| compound | symmetry | theory | remark | formation energy from the elements [eV/atom] |
|---|---|---|---|---|
| tetragonal intermetallic HfCo₂Ag | #123 | DFT (PBEsol) | - | -0.08 |
| rhombohedral ordered ZnSe₀.₄Te₀.₆ | #160 | r²SCAN+D3(BJ) | doubtful: it includes the strain energy of another functional's geometry | -0.62 |
| tetragonal intermetallic InSc | #123 | DFT-LDA | - | -0.55 |
| tetragonal ordered BeGe₀.₅Si₀.₅As₂ | #82 | r2SCAN meta-GGA | - | -0.28 |
| tetragonal zirconium aluminum carbide ZrAlC₂ | #123 | RPA@r²SCAN | - | -0.09 |
| orthorhombic lead germanide Pb₂Ge₃ | #74 | DFT-LDA | - | 0.20 |
| YSi2Ge2 | P-3m1 | DFT-LDA | doubtful: it includes the strain energy of another functional's geometry | -0.17 |
| LaCuTe2 | Pmma | MACE-MPA-0 (machine-learned potential) | - | -0.91 |
| rhombohedral Zr₃Si₄C₇ | #160 | r²SCAN+rVV10+SOC | - | -0.14 |
| CsCl-type MnRh | - | RPA@PBEsol | doubtful: it includes the strain energy of another functional's geometry | -0.33 |
| trigonal ruthenium germanide Ru₃Ge₂ | #164 | r2SCAN meta-GGA | - | 0.05 |
| YCo2NiB | P4/mmm | RPA@r²SCAN | - | -0.30 |
| trigonal barium gold copper arsenide Ba₃Au₂Cu₂As₄ | #164 | DFT (PBEsol) | - | -0.66 |
| tetragonal ordered LiMgSb₀.₅P₀.₅ | #99 | PBEsol+D3 | - | -0.57 |
| Ru2RhCo | P2/m | HSE06 hybrid DFT | doubtful: it includes the strain energy of another functional's geometry | 0.39 |
| trigonal Sn₃C₃Si₂ | #156 | MACE-MPA-0 (machine-learned potential) | - | 0.65 |